First-principles data

Formula, Case, Method, Remark, Result
Mo((CH3)3CN)2(CH3NCH2)(N(CH3)2) adsorbed on Mo(110) precovered with 14.3 Si per nm², 1.75 nm² surface supercell, r2SCAN+rVV10//rev-vdW-DF2, the same calculation in rev-vdW-DF2 missed its lab check on clean surfaces; the surface itself rearranges; an adsorbed state may be short-lived, "ΔE_f [Mo(s), CH4(g), NH3(g), H2(g) reference] 9.46 eV; adsorption energy difference from the bare surface (positive if weaker) 2.89 eV"
Ir(C2H4)F5 on the (111) surface of iridium, -, rev-vdW-DF2, this method missed its lab check, "ΔE_f [Ir(s), CH4(g), HF(g), H2(g) reference] 3.91 eV"
N on O's site in amorphous In-Ga-Zn oxide (In:Ga:Zn = 5:1:6), "at an O site originally bonded to In at 2.14 Å, In at 2.20 Å, In at 2.21 Å, Fermi level at the conduction band minimum, against ½N2 and ½O2", r²SCAN, "a learned potential made the glass; not checked against measurements, and a related check on crystals missed; one site in one model", energy of formation for charge state +1 4.69 eV; energy of formation for charge state -1 4.56 eV
adsorbed cyclo[CH(Si)CHCHCHCH] on the Si-terminated PtSi(011) surface (axes b < a < c), -, rev-vdW-DF2, this method missed its lab check, "ΔE_form with SiH4, CH4 and H2 gases as the energy reference 4.52 eV"